| compound | case | functional | remark | shift of the top interface's electron barrier from the stoichiometric interface's [eV] |
|---|---|---|---|---|
| a shorted capacitor of wurtzite Al0.67Sc0.33N (0001) between Ti-ended TiN(111) electrodes | 8 cation planes thick, ordered alloy with zigzag chains of the rarer cation, rock-salt TiN strained to fit the film, abrupt single-domain model, with Hf in place of all the outermost cations at its top interface, polarized toward the top interface | RPBE on r2SCAN+rVV10 geometries | not checked against measurements; the electrode is strained by up to 5.6% | -0.83 |
| a shorted capacitor of polar (Pca21) ZrO2 (001) between Ti-ended TiN(111) electrodes | 8 cation planes thick, rock-salt TiN strained to fit the film, abrupt single-domain model, polarization counted from cubic fluorite, with 1/2 O removed and 1/2 F added for each outermost cation at its top interface, polarized away from the top interface | r2SCAN+rVV10 | not checked against measurements; a band edge is near the Fermi level in r2SCAN+rVV10, so carriers may spill into the film; electrons in the film probably pin an interface's barrier; a band edge is near the Fermi level in r2SCAN+rVV10, so carriers may spill into the film in the reference capacitor; electrons in the film probably pin an interface's barrier in the reference capacitor | -0.07 |